First-principles data

GGA-PBEsol gives tetragonal ZnF2 an enthalpy of formation of -2.30 eV/atom. In experiments on it, the formation enthalpy is -764.4 kJ/mol (298 K, fluorine bomb calorimetry). GGA-PBEsol gives GeSiO4 (P21/c) (remark: doubtful: it includes the strain energy of another functional's geometry) an enthalpy of formation of -2.16 eV/atom. PBE+D3(BJ) gives Sb2Te3 (R-3m) an enthalpy of formation of -0.13 eV/atom. Measurements on Sb2Te3 (R-3m) find a formation enthalpy of -56.5 kJ/mol, or -0.117 eV/atom (rhombohedral, 298 K). LDA predicts that HfSTe (P3m1) (remark: doubtful: it includes the strain energy of another functional's geometry) has an enthalpy of formation of -1.25 eV/atom. LDA gives HfGeSn2O8 (I-4m2) (remark: doubtful: it includes the strain energy of another functional's geometry) an enthalpy of formation of -2.09 eV/atom. LAK predicts that In5As3Sb2 (Cm) (remark: doubtful: it includes the strain energy of another functional's geometry) has an enthalpy of formation of -0.36 eV/atom. PET-OMat-S (machine-learned potential) predicts that Ge3Si6C (Cm) has an enthalpy of formation of 0.19 eV/atom. GGA-PBEsol predicts that Hf4TiCrC2N4 (Amm2) has an enthalpy of formation of -1.42 eV/atom. r²SCAN+D3(BJ) predicts that GaAlP2 (Cm) (remark: doubtful: it includes the strain energy of another functional's geometry) has an enthalpy of formation of -0.38 eV/atom. MACE-MPA-0+D3(BJ) (machine-learned potential) predicts that MoWS4 (Cm) has an enthalpy of formation of -0.98 eV/atom. PBE+D3(BJ) gives a sheet of 1T-NbSe2 (P-3m1) (1 layer) an enthalpy of formation of -0.70 eV/atom. LDA gives VTiHf2O8 (C222) (remark: doubtful: it includes the strain energy of another functional's geometry) an enthalpy of formation of -3.36 eV/atom.